Computed values

| compound | case | functional | remark | result |
|---|---|---|---|---|
| low quartz (SiO$_{2}$) | P$_{Si}$–V$_{O}$ complex, in the q = -1 charge state | r²SCAN | - | Bader charge of O (one atom 3.7 Å from the defect's centre) -1.61 e; Bader charge of O (one atom 3.9 Å from the defect's centre) -1.63 e; Bader charge of Si (one atom 4.4 Å from the defect's centre) 3.21 e; Bader charge of O (one atom 4.8 Å from the defect's centre) -1.62 e |
| amorphous Al$_{2}$O$_{3}$ with a surface OH density of 7.2 nm⁻² | surface O atom (bonded to 3 Al; accepting an H bond from O; 2.9 Å below the adsorbate-free surface's top heavy atom) beside intact adsorbed SiH2I2, surface coverage 0.90 nm⁻² | r2SCAN on r2SCAN+rVV10 geometries | one small patch, and a learned potential made the glass; the surface is metastable, as it has a lower form; partly dissociated, with a bond stretched by over 18%; a bond of the surface opens | Bader charge of O (ground state) -1.63 e; Bader charge of O (with the core hole, counting its charge) -0.94 e |
| fluorinated monoclinic HfO2(-111), with 18.3 F per nm² | O atom (bonded to H and C; donating an H bond to F) of intact adsorbed acetylacetone (enol), coverage 0.76 per nm² | r2SCAN on r2SCAN+rVV10 geometries | the surface is metastable, as it has a lower form; a bond of the surface opens | Bader charge of O (ground state) -1.20 e; Bader charge of O (with the core hole, counting its charge) -0.74 e; adsorbate's gain of Bader electrons with the core hole (which overstates the charge transfer) 0.13 |